Simulation summary

Crystal & Case & Functional & Remark & net energy of relocating that O atom into the electrode [eV] \\
\hline
a shorted capacitor of polar (Pca21) Hf0.5Zr0.5O2 (001) between Pd(110) electrodes & 8 cation planes thick, ordered alloy, fcc Pd strained to fit the film, abrupt single-domain model, polarization counted from cubic fluorite, polarized from bottom to top, with one O moved from the film's outermost layer into the electrode at the top interface, one per 79 Å², neutral cell & LDA on r2SCAN+rVV10 geometries & the same calculation in r2SCAN+rVV10 missed its lab check; an electrode reconstructed; the defect may be spread over several sites & 3.51 \\